According to PBE+D3(BJ), nickel niobium sulfide (NiNbS4) in P-6m2 ((0001) in-plane biaxial strain of -1.2%) has a strain normal to the (0001) plane of 0.386 %. According to DFT-PBE, LiNbO3-type MgSiO3 ((0001) in-plane biaxial strain of +1.2%) has a strain normal to the (0001) plane of -0.643 %. At the DFT-PBEsol level, tantalum niobium carbide (Ta6NbC7) in R-3m ((0001) in-plane biaxial strain of +2%) shows a strain normal to the (0001) plane of -1.445 %. According to DFT-PBEsol, Pt3NiAl4 in R3 (-1.2% biaxial strain in the (0001) plane) has a strain normal to the (0001) plane of 1.192 %. At the DFT (LDA) level, platinum gold nickel silicide (PtAuNi2Si2) in P3m1 ((0001) in-plane biaxial strain of -1%) shows a strain normal to the (0001) plane of 1.545 %. At the PBE+D3(BJ) level, Mo4SSe7 in P3m1 (+0.5% biaxial strain in the (0001) plane) shows a strain normal to the (0001) plane of -0.195 %. According to DFT-PBE, chromium iron oxide (CrFeO3) in R3c ((0001) in-plane biaxial strain of +2%) has a strain normal to the (0001) plane of -1.961 %. According to DFT-PBEsol, hafnium nickel antimonide (Hf6NiSb2) in P-62m ((0001) in-plane biaxial strain of -1%) has a strain normal to the (0001) plane of 0.991 %. At the DFT-PBE level, MgSiN2 in R3m (+3% biaxial strain in the (0001) plane) shows a strain normal to the (0001) plane of -0.983 %. At the DFT-PBEsol level, InGa3Al2N6 in P3m1 (-1.5% biaxial strain in the (0001) plane) shows a strain normal to the (0001) plane of 0.800 %. At the DFT-r2SCAN level, Zr2CN in R-3m (+2% biaxial strain in the (0001) plane) shows a strain normal to the (0001) plane of -1.148 %. According to PBE+D3(BJ), 1T-HfS2 ((0001) in-plane biaxial strain of +1.5%) has a strain normal to the (0001) plane of -0.599 %.